Computed values

compound, case, functional, remark, ΔBE(Zn 2p3/2) vs. the substrate peak [eV]
"fluorinated ZnO(101̄0) surface of wurtzite, 11.9 F per nm²", "surface Zn atom (bonded to 2 O and 2 F, and to Cl of the adsorbate; 2.6 Å below the adsorbate-free surface's top heavy atom) beside reacted TiCl4 (split into Cl3Ti (on F, O and Zn) and Cl (on Zn)), 0.75 nm⁻² coverage", HSE06 ΔSCF on r2SCAN+rVV10 geometries, "its lab check passed, but had no case like this; the surface is metastable, as it has a lower form; other products may be lower", 0.84